Task: estimate the DFT-r2SCAN result for substitutional Tl in c-Si (net charge -1 e).
Answer: Tl displacement from the ideal lattice site 0.00 Å